- InCuO (indium copper oxide) [C2/m, #12]: DFT-LDA (remark: doubtful: it includes the strain energy of another functional's geometry) E$_{form}$ -0.6 eV/atom
- LiCaPb$_{2}$ intermetallic [F-43m, #216]: PET-MAD-S 1.6 (machine-learned potential) E$_{form}$ -0.3 eV/atom
- Ti$_{3}$NbC$_{4}$ (titanium niobium carbide) [P-43m, #215]: DFT-LDA E$_{form}$ -0.1 eV/atom
- germanium(IV) nitride [I-43d, #220]: vdW-DF-cx (remark: doubtful: it includes the strain energy of another functional's geometry) E$_{form}$ -0.2 eV/atom [expt.: Ge3N4 (phase not stated): formation enthalpy -15.1 kcal/mol (298 K)]
- FeCoNi$_{2}$Si$_{8}$ (iron cobalt nickel silicide) [P4mm, #99]: PET-OMat-S (machine-learned potential) E$_{form}$ -0.4 eV/atom
- ScTaO4 [P-4m2]: MACE-MPA-0+D3(BJ) (machine-learned potential) E$_{form}$ -3.3 eV/atom
- LiAuS [P63/mmc]: PET-MAD-S 1.6 (machine-learned potential) E$_{form}$ -0.6 eV/atom
- MgSn3O4 [P4mm]: GGA-PBE (remark: doubtful: it includes the strain energy of another functional's geometry) E$_{form}$ -1.4 eV/atom